DFT results

When a C vacancy near the interface of SiO2 on 4H-SiC(11-20) (0.8 Å into the 4H-SiC from interface 2, at a site bonded to 1 O + 3 Si) is calculated with HSE06 hybrid DFT (remark: one site in one model; a metastable level; the defect moves or rebonds away from this site; this method missed its lab check), the transition level above valence band of 4H-SiC (+2/+1) is 2.37 eV, the transition level below conduction band of 4H-SiC (+2/+1) is 0.76 eV, the transition level above valence band of amorphous SiO2 (+2/+1) is 4.48 eV and the transition level below conduction band of amorphous SiO2 (+2/+1) is 2.99 eV.